DFT results

Q: What does r2SCAN meta-GGA give for CsAsF$_4$ (P2$_1$)?
A: The square of the largest thickness-shear coupling factor k is 5.1 %, the maximum effective transverse piezoelectric stress constant of a clamped thin film is 0.21 C m⁻² and the maximum harvesting FOM (e$_{31}$,f)²/(ε_0ε_r) is 0.89 GPa.

Q: What does r2SCAN meta-GGA give for chalcopyrite AgAlSe$_2$?
A: The square of the largest thickness-shear coupling factor k is 4.6 %, the maximum effective transverse piezoelectric stress constant of a clamped thin film is 0.30 C m⁻² and the maximum harvesting FOM (e$_{31}$,f)²/(ε_0ε_r) is 1.2 GPa.

Q: What does r2SCAN meta-GGA give for HgZn$_2$S$_3$ (Fdd2)?
A: The square of the largest thickness-shear coupling factor k is 2.6 %, the maximum effective transverse piezoelectric stress constant of a clamped thin film is 0.33 C m⁻² and the maximum harvesting FOM (e$_{31}$,f)²/(ε_0ε_r) is 1.0 GPa.

Q: What does r2SCAN meta-GGA give for CdZnO$_2$ (P-4m2)?
A: The square of the largest thickness-shear coupling factor k is 22.1 %, the maximum effective transverse piezoelectric stress constant of a clamped thin film is 1.28 C m⁻² and the maximum harvesting FOM (e$_{31}$,f)²/(ε_0ε_r) is 15.0 GPa.

Task: estimate the r²SCAN+U and HSE06 result for SrCaCrNbO$_6$ (Pc).
Answer: square of the largest thickness-shear coupling factor k 0.4 %, maximum effective transverse piezoelectric stress constant of a clamped thin film 0.45 C m⁻² and maximum harvesting FOM (e$_{31}$,f)²/(ε_0ε_r) 1.0 GPa

Q: What does r2SCAN meta-GGA give for Cu$_2$Ga$_2$SeS$_3$ (C2)?
A: The square of the largest thickness-shear coupling factor k is 0.1 %, the maximum effective transverse piezoelectric stress constant of a clamped thin film is 0.09 C m⁻² and the maximum harvesting FOM (e$_{31}$,f)²/(ε_0ε_r) is 0.1 GPa.

Q: What does r²SCAN+rVV10 and r²SCAN give for AgInAl$_4$Se$_8$ (C2)?
A: The square of the largest thickness-shear coupling factor k is 1.4 %, the maximum effective transverse piezoelectric stress constant of a clamped thin film is 0.22 C m⁻² and the maximum harvesting FOM (e$_{31}$,f)²/(ε_0ε_r) is 0.61 GPa.

Q: What does r²SCAN+rVV10 and r²SCAN give for C$_3$H$_4$KN$_7$O (P2$_1$)?
A: The square of the largest thickness-shear coupling factor k is 1.8 %, the maximum effective transverse piezoelectric stress constant of a clamped thin film is 0.35 C m⁻² and the maximum harvesting FOM (e$_{31}$,f)²/(ε_0ε_r) is 2.9 GPa.

Q: What does r2SCAN meta-GGA give for Ba$_7$Cl$_2$F$_{12}$ (P-6)?
A: The square of the largest thickness-shear coupling factor k is 1.7 %, the maximum effective transverse piezoelectric stress constant of a clamped thin film is 0.28 C m⁻² and the maximum harvesting FOM (e$_{31}$,f)²/(ε_0ε_r) is 0.91 GPa.

Q: What does r²SCAN+U and HSE06 give for NiIn2SnO6 (R3)?
A: The square of the largest thickness-shear coupling factor k is 1.4 %, the maximum effective transverse piezoelectric stress constant of a clamped thin film is 0.39 C m⁻² and the maximum harvesting FOM (e$_{31}$,f)²/(ε_0ε_r) is 1.6 GPa.

Task: estimate the r²SCAN+rVV10 and r²SCAN result for GaPSe$_2$S$_2$ (P1).
Answer: square of the largest thickness-shear coupling factor k 0.7 %, maximum effective transverse piezoelectric stress constant of a clamped thin film 0.17 C m⁻² and maximum harvesting FOM (e$_{31}$,f)²/(ε_0ε_r) 0.34 GPa

Q: What does r²SCAN+rVV10 and r²SCAN give for TiOF$_2$ (C222$_1$)?
A: The square of the largest thickness-shear coupling factor k is 3.5 %, the maximum effective transverse piezoelectric stress constant of a clamped thin film is 0.65 C m⁻² and the maximum harvesting FOM (e$_{31}$,f)²/(ε_0ε_r) is 6.0 GPa.